We ran DFT-PBE on the Ca2IrIn(100) surface (space group Fm-3m) (alternative termination) and found that its E_surf is 0.90 J/m².

When the LiPt2Ga(111) surface (space group Fm-3m) is calculated with DFT-PBE, the E_surf is 1.10 J/m².

We ran DFT (r2SCAN) on the Heusler Ru2ZrSn(111) surface and found that its E_surf is 2.60 J/m².

When the farringtonite Mg3(PO4)2(031) surface is calculated with DFT (r2SCAN), the E_surf is 0.97 J/m².

When the La2Ni2Cd(110) surface (space group P4/mbm) (ISPIN = 1) is calculated with r2SCAN+rVV10, the E_surf is 1.24 J/m².

When the (100) surface of Y3Th5Ru8 (space group Pm-3m) is calculated with r2SCAN+rVV10, the E_surf is 1.58 J/m².

We ran DFT (r2SCAN) on the BaRu3C(110) surface (space group Pm-3m) (remark: perhaps lowered by a distortion) and found that its E_surf is 0.31 J/m².

When the (001) surface of ThOsSi (space group P4/nmm) is calculated with DFT-PBE, the E_surf is 0.67 J/m².